Computed values

formula & symmetry & system & functional & remark & γ$_{surf}$ [J/m^2] \\
\hline
AgCu2Al & Pmmn & (100) surface, 12.9 Å film & GAM & doubtful: it includes the strain energy of another functional's geometry & 1.3 \\
(11-20)-oriented GeSi$_{8}$C surface & No. 160 & 3.7 Å thick & optB88-vdW & doubtful: it includes the strain energy of another functional's geometry & 0.9 \\
(1 0 0)-oriented CaIr$_{2}$In$_{7}$ surface & No. 139 & 9.1 Å thick & MACE-MPA-0 (machine-learned potential) & - & 0.7 \\
(1 0 0)-oriented MgHg$_{2}$Se$_{3}$ surface & No. 44 & 8.6 Å thick & SevenNet-l3i5 (machine-learned potential) & - & 0.2 \\
(0001)-oriented Mg$_{3}$YCu$_{3}$ surface & No. 176 & 8.7 Å thick & HSE06 hybrid DFT & doubtful: it includes the strain energy of another functional's geometry & 1.0 \\
ThCr2Si2-type RbCo2Se2 & I4/mmm & (100) surface, 7.6 Å film & HSE06 hybrid DFT & doubtful: it includes the strain energy of another functional's geometry & 0.6 \\
(11-20)-oriented Co$_{3}$Cu$_{5}$ surface & No. 166 & 4.9 Å thick & r2SCAN meta-GGA & - & 2.1 \\
(0 0 1)-oriented Co$_{5}$Ni$_{2}$ surface & No. 12 & 10.8 Å thick & HSE06 hybrid DFT & doubtful: it includes the strain energy of another functional's geometry & 2.0 \\
(1 0 0)-oriented BaSr$_{2}$Zn$_{4}$ surface & No. 71 & 11.0 Å thick & r2SCAN meta-GGA & - & 0.6 \\
(11-20)-oriented Gd$_{2}$CCl surface & No. 166 & 5.5 Å thick & DFT (PBEsol) & - & 1.3 \\
(11-20)-oriented CoPdNi$_{2}$ surface & No. 156 & 3.9 Å thick & DFT (PBEsol) & - & 2.3 \\
(1 0 0)-oriented ordered PbS$_{0.4}$Se$_{0.6}$ surface & No. 71 & 8.5 Å thick & DFT-LDA & doubtful: it includes the strain energy of another functional's geometry & 0.5 \\
(0 0 1)-oriented La$_{6}$ZnGa$_{5}$ surface & No. 71 & 7.9 Å thick & PET-MAD-S 1.6 (machine-learned potential) & - & 0.9 \\
(0 0 1)-oriented CrPdAs surface & No. 62 & 15.1 Å thick & DFT (PBEsol) & - & 1.4 \\
LaScAl2O6 & Imm2 & (100) surface, 5.3 Å film & SevenNet-l3i5 (machine-learned potential) & doubtful: the cells may differ in a second way, such as a distortion that only some of them made, so their differences needn't come from the stated change & 1.0 \\
(11-20)-oriented ScS surface & No. 194 & 7.2 Å thick & DFT-LDA & doubtful: it includes the strain energy of another functional's geometry & 1.4 \\
HfCoSi & I4/mmm & (100) surface, 5.5 Å film & r2SCAN+rVV10 & - & 2.9 \\
(1 1 0)-oriented Hf$_{5}$Rh$_{4}$Cu surface & No. 123 & 4.6 Å thick & optB88-vdW & doubtful: it includes the strain energy of another functional's geometry & 1.8 \\
Cd3Zn2Se2Te3 & R3m & (11-20) surface, 4.4 Å film & MACE-MPA-0 (machine-learned potential) & - & 0.2 \\
(11-20)-oriented Au$_{2}$GeSb surface & No. 166 & 5.9 Å thick & DFT-LDA & doubtful: it includes the strain energy of another functional's geometry & 0.8 \\
(1 1 0)-oriented Rh$_{3}$Pd surface & No. 123 & 3.8 Å thick & HISS & doubtful: it includes the strain energy of another functional's geometry & 2.3 \\
(10-10)-oriented RhAl$_{6}$Ge$_{2}$ surface & No. 189 & 5.8 Å thick & PET-OMat-S (machine-learned potential) & - & 0.6 \\
(0 0 1)-oriented PtCu$_{2}$ surface & No. 141 & 11.1 Å thick & r2SCAN meta-GGA & - & 1.9 \\
Ag6TeO6 & R-3 & (11-20) surface, 10.3 Å film & r2SCAN meta-GGA & doubtful: it includes the strain energy of another functional's geometry & 0.8 \\